Simulation summary

compound	case	method	remark	result
a-InGaZnO₄ (cooling rate 270 K/ps)	hydroxyl's O at interstitial H (charge +1)	r²SCAN with half a core hole	such values missed their lab check; a learned potential made the glass; some sites include a lasting rearrangement of the glass	mean change in the first moment of the O K-edge absorption spectrum of each atom on introducing the defect, over the 6 O atoms bonded to 1 In, 1 Ga and 1 Zn 1.56 eV; ⟨ΔE_centroid⟩ (O K-edge XAS, same atom with defect minus without, mean over the 6 sites bonded to 1 In and 2 Zn) 1.29 eV
a-Ga-Zn-O (cation ratio Ga:Zn = 5:1)	O atom (of those within 4 Å) whose 1s level changes most at an O vacancy (charge 0)	r²SCAN with a full core hole	such values missed their lab check; a learned potential made the glass; some sites include a lasting rearrangement of the glass	O K-edge absorption centroid shift relative to the same atom without the defect, averaged over 32 sites -0.08 eV; O K-edge absorption centroid shift relative to the same atom without the defect, minimum over 32 sites -0.66 eV; O K-edge XAS center-of-mass shift relative to the same atom with no defect (top of the range over 32 sites) 0.33 eV; standard deviation (1σ) of the O K-edge absorption centroid shift over 32 sites 0.23 eV; shift of the O K-edge absorption centroid relative to the same atom without the defect, mean over the 3 sites bonded to 2 Ga -0.39 eV; ⟨ΔE_centroid⟩ (O K-edge XAS, same atom with defect minus without, mean over the 14 sites bonded to 2 Ga and 1 Zn) -0.01 eV
a-In-Zn-O (cation ratio In:Zn = 1:1)	hydroxyl's O at interstitial H (charge +1)	r²SCAN with a full core hole	such values missed their lab check; a learned potential made the glass; some sites aren't minima in HSE06; some sites include a lasting rearrangement of the glass	⟨ΔE_centroid⟩ (O K-edge XAS, same atom with defect minus without, mean over the 6 sites bonded to 1 In and 2 Zn) 0.97 eV; shift of the O K-edge absorption centroid relative to the same atom without the defect, mean over the 4 sites bonded to 3 Zn 0.90 eV